Simulation summary

## NaSCN (sodium sulfocyanate) [Pnma, #62]
diffusion Monte Carlo on cohesion (with LDA's fixed nodes) results
diffusion Monte Carlo cohesive energy: 4.55 eV/atom

## Na2Sr(SO4)2 [R-3m]
diffusion Monte Carlo on cohesion (with LDA's fixed nodes) results
diffusion Monte Carlo cohesive energy: 4.60 eV/atom

## olivine-type Mg2SiS4
diffusion Monte Carlo on cohesion (with LDA's fixed nodes) results
diffusion Monte Carlo cohesive energy: 4.17 eV/atom

## MgSeO3 [Pnma]
diffusion Monte Carlo on cohesion (with LDA's fixed nodes) results
diffusion Monte Carlo cohesive energy: 4.17 eV/atom